Calculations on MoSSe [P-6m2] (+4.5% shear strain between [11-20] and [1-100]) with SevenNet-0+D3(BJ) (machine-learned potential) yield a ΔE vs. the undeformed cell of 4.576 meV/atom and a shear component of the stress tensor of 1.758 GPa.
Calculations on LaYO₃ (lanthanum yttrium oxide) [P-3m1] (+1% biaxial strain in the (10-10) plane) with MACE-MPA-0 (machine-learned potential) yield a ΔE vs. the undeformed cell of 0.603 meV/atom and a ⟨σ_∥⟩ (tension positive) of 0.686 GPa.
Calculations on Hg2AsF [P-6m2] (-1.5% biaxial strain in the (0001) plane) with PET-OMat-S (machine-learned potential) yield a ΔE vs. the undeformed cell of 3.814 meV/atom and a ⟨σ_∥⟩ (tension positive) of -1.775 GPa.
Calculations on Ba₂ScTaO₆ [P4/mmm] (+1.5% biaxial strain in the (110) plane, other dimensions held) with PET-OMat-S (machine-learned potential) yield a ΔE vs. the undeformed cell of 6.440 meV/atom and a ⟨σ_∥⟩ (tension positive) of 4.589 GPa.
With SevenNet-0 (machine-learned potential), we obtain for Si₃CGe₂ [P3m1] (-1.5% biaxial strain in the (0001) plane) a ΔE vs. the undeformed cell of 3.050 meV/atom and a ⟨σ_∥⟩ (tension positive) of -1.860 GPa.
Calculations on an atomically thin sheet of MoS₂ (molybdenum disulphide) (-2% biaxial strain in its plane) with PBEsol yield a ΔE vs. the undeformed cell of 11.52 meV/atom and a mean in-plane stress (σ_xx + σ_yy)/2 (negative in compression) of -3.110 N/m.
With PBEsol, we obtain for NaSbO₂ (sodium antimonite) [P4mm] (-1% biaxial strain in the (110) plane) a ΔE vs. the undeformed cell of 1.437 meV/atom and a ⟨σ_∥⟩ (tension positive) of -1.338 GPa.
With revPBE, we obtain for wurtzite indium antimonide (+3.6% uniaxial strain along [11-20]) a ΔE vs. the undeformed cell of 6.663 meV/atom and a σ (uniaxial, tension positive) of 1.615 GPa.
Calculations on HfZr2SiO8 [C2/m] (-2% uniaxial strain along [100]) with PET-OMat-S+D3(BJ) (machine-learned potential) yield a ΔE vs. the undeformed cell of 2.009 meV/atom and a σ (uniaxial, tension positive) of -2.763 GPa.
With PBEsol, we obtain for Y3ScO6 [R3] (-0.5% biaxial strain in the (10-10) plane) a ΔE vs. the undeformed cell of 0.595 meV/atom and a ⟨σ_∥⟩ (tension positive) of -1.175 GPa.
With EAM (force field), we obtain for Ag₃Al₅ [Amm2] (+2.25% uniaxial strain along [001], other dimensions held) a ΔE vs. the undeformed cell of 3.225 meV/atom and a σ (uniaxial, tension positive) of 2.505 GPa.
With CHGNet 0.3.0 (machine-learned potential), we obtain for TiVCN [P4/mmm] (+3% uniaxial strain along [001]) a ΔE vs. the undeformed cell of 4.735 meV/atom and a σ (uniaxial, tension positive) of 4.710 GPa.
With PET-OMAD-S (machine-learned potential), we obtain for Sn₂Si₃CGe₄ [R3m] (+3% biaxial strain in the (0001) plane, other dimensions held) a ΔE vs. the undeformed cell of 19.69 meV/atom and a ⟨σ_∥⟩ (tension positive) of 4.587 GPa.
Calculations on Li₂TaNbO₆ [R3] (+1.6% uniaxial strain along [11-20]) with PBEsol yield a ΔE vs. the undeformed cell of 1.355 meV/atom and a σ (uniaxial, tension positive) of 2.972 GPa.
With CHGNet 0.3.0 (machine-learned potential), we obtain for wüstite (iron(II) oxide) (+4.5% uniaxial strain along [111], other dimensions held) a ΔE vs. the undeformed cell of 7.707 meV/atom and a σ (uniaxial, tension positive) of 7.044 GPa.
Calculations on Ru₉Rh [P-6m2] (-2% biaxial strain in the (0001) plane) with GFN1-xTB (tight binding) yield a ΔE vs. the undeformed cell of 17.95 meV/atom and a ⟨σ_∥⟩ (tension positive) of -10.67 GPa.
With rigid-ion Morse (force field), we obtain for MgZn2O3 [Cc] (-4.5% uniaxial strain along [001]) a ΔE vs. the undeformed cell of 5.958 meV/atom and a σ (uniaxial, tension positive) of -2.474 GPa.
Calculations on Mg₃SeTe₂ [P3m1] (+0.5% biaxial strain in the (0001) plane) with PBEsol yield a ΔE vs. the undeformed cell of 0.306 meV/atom and a ⟨σ_∥⟩ (tension positive) of 0.331 GPa.
Calculations on AgCuO₂ [C2/m] (-3% biaxial strain in the (001) plane) with PET-OMAD-S (machine-learned potential) yield a ΔE vs. the undeformed cell of 9.096 meV/atom and a ⟨σ_∥⟩ (tension positive) of -3.842 GPa.
Calculations on hexagonal lithium iodate (+3% uniaxial strain along [0001]) with PBEsol yield a ΔE vs. the undeformed cell of 1.594 meV/atom and a σ (uniaxial, tension positive) of 1.655 GPa.
With r2SCAN, we obtain for ordered In₀.₅Ga₀.₅As [P3m1] (-0.8% biaxial strain in the (0001) plane) a ΔE vs. the undeformed cell of 1.444 meV/atom and a ⟨σ_∥⟩ (tension positive) of -1.149 GPa.
With PBEsol, we obtain for alpha-Si3N4 [P31c] (-2% biaxial strain in the (0001) plane) (remark: doubtful) a ΔE vs. the undeformed cell of 13.28 meV/atom.
With rigid-ion Morse (force field), we obtain for orthorhombic BTO (-2.4% biaxial strain in the (001) plane) (remark: doubtful) a ΔE vs. the undeformed cell of 16.83 meV/atom and a ⟨σ_∥⟩ (tension positive) of -9.101 GPa.
Calculations on Ba₂ZrTiO₆ [P4mm] (-2% biaxial strain in the (001) plane) with rigid-ion Morse (force field) (remark: doubtful) yield a ΔE vs. the undeformed cell of 12.47 meV/atom and a ⟨σ_∥⟩ (tension positive) of -7.575 GPa.
With SevenNet-l3i5 (machine-learned potential), we obtain for TaW₆ [Fmmm] (-2% biaxial strain in the (010) plane) a ΔE vs. the undeformed cell of 14.75 meV/atom and a ⟨σ_∥⟩ (tension positive) of -7.338 GPa.
Calculations on Mg6CuSn [Amm2] (+3% biaxial strain in the (001) plane, other dimensions held) with CHGNet 0.3.0 (machine-learned potential) yield a ΔE vs. the undeformed cell of 8.588 meV/atom and a ⟨σ_∥⟩ (tension positive) of 2.078 GPa.
With PBEsol, we obtain for ordered Mg₀.₂Zn₀.₈O [P3m1] (-1% biaxial strain in the (0001) plane) a ΔE vs. the undeformed cell of 1.757 meV/atom and a ⟨σ_∥⟩ (tension positive) of -2.171 GPa.
With PET-OMat-S (machine-learned potential), we obtain for FeNiN [P4/mmm] (+0.5% biaxial strain in the (001) plane) a ΔE vs. the undeformed cell of 0.636 meV/atom and a ⟨σ_∥⟩ (tension positive) of 2.071 GPa.
Calculations on ordered Ge₀.₇₅Si₀.₂₅ [Pmn2₁] (+0.75% uniaxial strain along [001]) with GFN1-xTB (tight binding) yield a ΔE vs. the undeformed cell of 0.421 meV/atom and a σ (uniaxial, tension positive) of 0.750 GPa.
With MACE-MPA-0 (machine-learned potential), we obtain for HfZrNb₂O₈ [Pm] (+1.5% uniaxial strain along [001], other dimensions held) a ΔE vs. the undeformed cell of 1.508 meV/atom and a σ (uniaxial, tension positive) of 2.795 GPa.
Calculations on HfZr₂Ni₃ [Amm2] (+3.6% uniaxial strain along [100]) with PET-OMat-S (machine-learned potential) yield a ΔE vs. the undeformed cell of 6.806 meV/atom and a σ (uniaxial, tension positive) of 3.727 GPa.
With SevenNet-l3i5 (machine-learned potential), we obtain for HfPdNi₂Ge₂ [P4mm] (+3.6% shear strain between [100] and [001]) a ΔE vs. the undeformed cell of -0.675 meV/atom and a shear component of the stress tensor of -0.335 GPa.